First-principles data

Pb₂CdBr₆ [P3̄1m] by DFT-LDA -> conduction-band effective mass 0.43 m_0